Computed values

DFT (LDA) predicts that ordered Cd0.5Zn0.5O (Pmn21, no. 31) (remark: doubtful: it includes the strain energy of another functional's geometry) has a formation energy of -1.38 eV/atom.